First-principles data

| Compound | Symmetry | System | Method | Remark | Result | experiment |
|---|---|---|---|---|---|---|
| Pt3Cu(110) surface | Pmmm, #47 | 6.8 Å slab | WC | - | WF 5.76 eV | - |
| ordered Sn0.6Ge0.4 | Cm, #8 | - | PBEsol | - | computed gap between the highest occupied and lowest unoccupied levels 0.000 eV | - |
| Hf2ZrVTiN5 | Imm2 | - | PBEsol | - | formation energy -1.71 eV/atom | - |
| ordered Ga0.6Al0.4P | Cm, #8 | - | PET-OMat-S (machine-learned potential) | - | formation energy -0.50 eV/atom | - |
| niningerite (magnesium sulfide) | - | (110) face, 20.1 Å slab | PBEsol | - | mean nearest-neighbour distance 2.537 Å; geometric slab thickness excluding atomic radii 18.44 Å; minimum atomic pair distance r_min 2.442 Å | - |
| Zr3CN | R3c, #161 | S on the C site (S(C)), 25% S doping | SCAN | - | density of states N(E) averaged over approximately EF ± 0.4 eV 0.515 states/eV per atom | - |
| Mg2Zn3O5 | R3m | - | MACE-MPA-0+D3(BJ) (machine-learned potential) | - | B0 133 GPa | - |
| InCu3O2(0001) surface | R-3m, #166 | 13.0 Å slab | BLYP | - | VBM depth below vacuum 4.14 eV | - |
| Ga2AlAsSb2(010) surface | Imm2, #44 | 8.5 Å slab | revPBE | - | computed band gap 0.87 eV | - |
| B20 iron monosilicide | - | - | HSE06 | doubtful: the step to a band edge, which was taken from another method's bands, may not hold here | computed band gap 1.43 eV | band gap = 0.04 eV (approximate value, correlation-induced gap) |
| Sn3SeTe2(11-20) surface | P-3m1, #164 | 8.9 Å slab | r2SCAN | - | computed band gap 0.79 eV | - |
| Cs2PdI6(100) surface | I4/mmm, #139 | 13.3 Å slab | r2SCAN | - | mean nearest-neighbour distance 2.977 Å; geometric slab thickness excluding atomic radii 12.78 Å; minimum atomic pair distance r_min 2.655 Å | - |